DFT results

| Formula | Symmetry | Case | measured | Theory | Remark | Result |
|---|---|---|---|---|---|---|
| Cd2 Mg1 S1 Te2 | I-4m2 | - | - | HSE06@PBE | - | calculated VBM–CBM gap 1.9 eV |
| Al1 Cu1 Pt2 | I4/mmm | - | - | PBEsol | - | θ_D from elastic constants 331.4 K |
| ordered Sn0.5Ge1.5C | Cm | - | - | HSE06 | - | E_form 0.6 eV atom⁻¹ |
| Ni1 Pt1 | R-3m | +1% biaxial strain in the (11-20) plane | - | MEAM (force field) | - | average volume per atom 13 Å³ per atom |
| As1 Ga2 In2 N3 | Cm | - | - | PET-OMat-S (machine-learned potential) | without LO-TO splitting | highest Γ-point phonon frequency 493 cm^-1 |
| Mn3 Ni6 Pd1 Pt2 | C2/m | - | - | r2SCAN+rVV10 | - | net magnetic moment μ 1.4 μB per atom |
| AgBi3S6 | P-1 | - | - | PET-OMat-S (machine-learned potential) | - | lowest ω_opt(Γ) (< 0 if imaginary) 29.37 cm^-1 |
| Ru2ZnAl3 | Cmmm | - | - | HSE06 | doubtful: it includes the strain energy of another functional's geometry | E_form -0.7 eV atom⁻¹ |
| Ba1 Cu2 | Fd-3m | - | - | PBEsol | - | E_form 0.2 eV atom⁻¹ |
| ordered Ga0.5Al0.5Se | Pnma | - | - | PET-OMat-S (machine-learned potential) | - | Voigt–Reuss–Hill shear modulus 15.29 GPa; Young's modulus (Voigt–Reuss–Hill average) 36.77 GPa; ν (Hill average) 0.202; isotropic aggregate V_P 3.145 km/s; polycrystalline transverse sound velocity 1.921 km/s; θ_D from elastic constants 214.5 K |
| Ge1 N4 Si1 Zr1 | Imma | - | - | HSE06 | - | calculated VBM–CBM gap 1.6 eV |
| B1 Bi1 O4 Sr1 | C2/m | - | - | PBEsol | - | lowest ω_opt(Γ) (< 0 if imaginary) 43.81 cm^-1; average electronic part of the relative permittivity 4.477; long-wavelength refractive index n_∞ averaged over polarisation directions 2.116 |
| Cu1 Ru1 Zr4 | Cmmm | -0.5% biaxial strain in the (100) plane | - | PBEsol | - | lowest ω_opt(Γ) (< 0 if imaginary) 91.36 cm^-1 |
| YCrF6 | R-3 | - | - | HSE06 | - | calculated VBM–CBM gap 5.8 eV |
| ScTi2B4 | Immm | - | - | optB88-vdW | - | average volume per atom 10 Å³ per atom |
| Ge1 Li1 Rh2 | Fm-3m | - | - | PBEsol | - | calculated VBM–CBM gap 0.0 eV |
| Al1 As2 Ga2 P1 | I-4m2 | +1% uniaxial strain along [100] | - | LDA | - | average volume per atom 21 Å³ per atom |
| BaTeSe2 | P4mm | +2% biaxial strain in the (001) plane, other dimensions held | - | r2SCAN | - | avg. NN distance r_NN 2.999 Å; min. Se–1NN distance 2.832 Å; distance from Se to its farthest first-shell neighbor 2.832 Å |
| Ag1 Ga1 Sc2 | P4/mmm | - | - | r2SCAN | - | D_calc 5.720 g/cm³; avg. NN distance r_NN 2.933 Å; length of lattice vector a 4.797 Å; c-axis lattice parameter 3.375 Å; ⟨d_NN⟩ (Ag site, 8-fold coordination) 2.933 Å |
| Co1 Cu3 Mg2 | R-3m | - | - | PET-OMat-S (machine-learned potential) | - | E_form 0.0 eV atom⁻¹ |
| ordered Ga0.75Al0.25P | P-4m2 | -0.75% biaxial strain in the (001) plane | - | HSE06 | - | calculated VBM–CBM gap 2.2 eV |
| ordered Na0.5Li0.5BeAs | P-3m1 | - | - | TASK | - | directionally averaged hole effective mass (harmonic mean) 0.359 m₀ |
| Al4 Ga1 In1 P6 | P3m1 | -1% biaxial strain in the (0001) plane | - | MS0 | - | strain energy 2.462 meV per atom; average of the two in-plane principal stresses (tension taken as positive) -1.898 GPa |
| β-beryllium oxide | - | +4.5% biaxial strain in the (110) plane | unstrained BeO (alpha, P63mc): electronic permittivity = 3 (300 K, approximate); unstrained BeO (phase not stated): refractive index = 1.73 (at 589 nm, mean index) | r2SCAN+D3(BJ) | - | lowest ω_opt(Γ) (< 0 if imaginary) 200.3 cm^-1; average electronic part of the relative permittivity 2.905; long-wavelength refractive index n_∞ averaged over polarisation directions 1.704 |